Simulation summary

- orthorhombic Au3Al in Immm: DFT (r2SCAN) elastic tensor component C11 158 GPa, elastic tensor component C12 139 GPa, elastic tensor component C13 126 GPa, elastic tensor component C22 200 GPa, elastic tensor component C23 104 GPa, elastic tensor component C33 142 GPa
- Ba3V2S7 in P63: r²SCAN+rVV10 shifted to the HSE06 gap ordinary index n_o at 589 nm (E ⊥ c) 2.68, refractive index n in the crystallographic c direction at λ = 589 nm 1.19
- UPt4Ge12 in Im-3: DFT (r2SCAN) local magnetic moment on U 2.60 μB
- monoclinic Ca2CuWO6 in P21/c: r²SCAN+U V/N 11.6 Å^3/atom
- α-GaO(OH) in Pnma: DFT (r2SCAN) Ga 4s orbital occupancy per atom 0.5, centroid of the occupied Ga 4s PDOS (E_VBM = 0) -5.41 eV, Ga 4p orbital occupancy per atom 0.8, centroid of the occupied Ga 4p PDOS (E_VBM = 0) -3.33 eV, O 2p orbital occupancy per atom 5.0, centroid of the occupied O 2p PDOS (E_VBM = 0) -2.40 eV
- tetragonal Mn2TaGe in I4/mmm: DFT (r2SCAN) hyperbolic bandwidth 0.00 eV, ⟨ε_2^inter⟩ (800–2500 nm) 43
- monoclinic PdH2S4O14 in P21/c: r²SCAN+rVV10 shifted to the HSE06 gap refractive index n (λ → ∞) 1.67, high-frequency dielectric constant 2.77, n at 589 nm 1.69, long-wavelength birefringence 0.030, 589 nm birefringence 0.029, V_d 41
- AuVO4 in Cc: r²SCAN+rVV10 electron effective mass at 8° from the normal to the bc plane 0.90 m0, effective mass of electrons at an angle of 8° to the crystallographic c axis 4.0 m0, effective mass of electrons along the crystallographic b axis 23 m0
- monoclinic SnSO4 in P21/c: r²SCAN shifted to the HSE06 gap refractive index n (λ → ∞) 1.80, high-frequency dielectric constant 3.23, n at 589 nm 1.83, long-wavelength birefringence 0.050, 589 nm birefringence 0.055, V_d 35
- ScPd7Au4 in P-1: DFT (r2SCAN) computed SOC-corrected band gap 0.00 eV
- tetragonal PbSnTe2 in P4/mmm: r²SCAN+rVV10 Te 5s orbital occupancy per atom 1.8, centroid of the occupied Te 5s PDOS (E_VBM = 0) -11.64 eV, Te 5p orbital occupancy per atom 4.4, centroid of the occupied Te 5p PDOS (E_VBM = 0) -3.03 eV
- trigonal Rb2KGaCl6 in P-3m1: hybrid DFT (HSE06) computed energy gap 4.77 eV
- orthorhombic NdCr2B6 in Immm: DFT (r2SCAN) density of electronic states at ε_F 0.33 per eV per atom
- monoclinic K3Ce2AcS6 in C2/m: r²SCAN+rVV10 shifted to the HSE06 gap refractive index n (λ → ∞) 1.98, high-frequency dielectric constant 3.92, n at 589 nm 2.03, long-wavelength birefringence 0.094, 589 nm birefringence 0.108, V_d 26
- MnCr2AsO8 in Cmmm: r²SCAN+U worst-axis resistivity scaling figure of merit ρ_0 × λ 120 ×10⁻¹⁶ Ω m², charge-current spin polarization P_j 100 %
- tetragonal BaCuIn2Sn in I4mm: DFT (r2SCAN) modulus of rigidity (G) 26.2 GPa, E-modulus 66.7 GPa, Poisson's ratio σ 0.28, mass density 6.88 g/cm³, bulk modulus 49.6 GPa, elastic anisotropy index Aᵁ 0.62
- tetragonal Ba2SrCaAu in P4/mmm: DFT (r2SCAN) T_vis of a 10 nm film 63 %, hyperbolic bandwidth 0.00 eV, ⟨ε_2^inter⟩ (800–2500 nm) 29
- monoclinic Hg3(SeO4)(TeO3)2 in P21: r²SCAN+rVV10 shifted to the HSE06 gap optical absorption edge at 1 μm⁻¹ (direct transitions only) 3.67 eV, computed absorption onset relative to the band gap 0.02 eV, optical absorption edge at 10 μm⁻¹ (direct transitions only) 4.06 eV, α at 589 nm (direct transitions only) 0.00 per μm, ideal solar conversion efficiency of a 0.5 micron thick PV cell without phonon-assisted absorption 0.6 %
- hexagonal PaCuGe in P-6m2: DFT (r2SCAN) Pa 6d orbital occupancy per atom 3.3, E_F-referenced center of mass of the occupied Pa 6d partial DOS -2.55 eV, Pa 5f orbital occupancy per atom 1.5, E_F-referenced center of mass of the occupied Pa 5f partial DOS -1.20 eV, Cu 3d orbital occupancy per atom 9.6, E_F-referenced center of mass of the occupied Cu 3d partial DOS -3.90 eV
- orthorhombic YbRhIn4 in Pmma: DFT (r2SCAN) nearest-neighbour Rh–In distance 2.60 Å, nearest-neighbour Yb–Rh distance 3.00 Å
- tetragonal Ca3Rh2Au in P4/mmm: DFT (r2SCAN) average Bader volume of Rh 27.8 Å^3, average Bader volume of Au 30.4 Å^3, average Bader volume of Ca 13.0 Å^3
- Mg2PtZn in Cmcm: DFT (r2SCAN) Pt 5d orbital occupancy per atom 9.4, E_F-referenced center of mass of the occupied Pt 5d partial DOS -3.50 eV, Zn 3d orbital occupancy per atom 10, E_F-referenced center of mass of the occupied Zn 3d partial DOS -7.65 eV
- monoclinic C18H18O2S2 in P21/c: r²SCAN+rVV10 m*_DOS (electrons) 5.6 m0, N_C (300 K) 3.3e+20 cm⁻³, energy of the next conduction band above the lowest one 0.00 eV, hole mass 3.1 m0, effective hole mass for density of states calculations 6.8 m0, effective density of states in the valence band at 300 K 4.4e+20 cm⁻³
- CuCdBr4 in P21/c: r²SCAN+U+rVV10 average Bader volume of Cu 12.2 Å^3, average Bader volume of Cd 16.9 Å^3, average Bader volume of Br 32.5 Å^3
- Ir2InB2 in Fddd: DFT (r2SCAN) real part of the dielectric constant at a wavelength of 633 nm 11, Im(ε) at 633 nm 13
- cubic Nb2MoRu in Fm-3m: DFT (r2SCAN) elastic tensor component C11 454 GPa, elastic tensor component C12 134 GPa, elastic tensor component C44 82.5 GPa
- tetragonal RbRhIrSb2 in I-4m2: r²SCAN+rVV10 unscreened plasma energy of the conduction electrons 3.15 eV, lowest bare plasma energy over all polarisations 1.87 eV, lowest bulk plasmon energy 11.90 eV, percentage of solar radiation absorbed by an opaque slab 59 %, T_vis of a 10 nm film 28 %, hyperbolic bandwidth 0.00 eV
- orthorhombic ZrMn5Ga7 in Imm2: DFT (r2SCAN) principal component of the electric field gradient at the zirconium site 2.17 ×10²¹ V/m², EFG asymmetry (Zr) 0.05, magnitude of C_Q(Zr) 9.25 MHz, highest Zr NQR frequency 2.77 MHz
- trigonal Ca3Pt2 in P-3m1: DFT (r2SCAN) L* 68, redness (a*) 0.00, b* 1, C* value in CIELAB color space 1
- monoclinic Mn5SnO12 in C2/m: r²SCAN+U+rVV10 band gap pressure coefficient -30.1 meV/GPa, computed volume deformation potential of the band gap a_V 1.34 eV, relative change in magnetic moment per unit volumetric strain, (dM/M)/(dV/V) 0.11, bulk modulus 44.5 GPa
- PbAl2Sb2O7 in R32: DFT (r2SCAN) ΔE(VB1–VB2) 0.97 eV
- monoclinic Fe3Se4 in C2/m: DFT (r2SCAN) Fe 3d orbital occupancy per atom 6.5, E_F-referenced center of mass of the occupied Fe 3d partial DOS -3.26 eV, Se 4p orbital occupancy per atom 4.6, E_F-referenced center of mass of the occupied Se 4p partial DOS -3.47 eV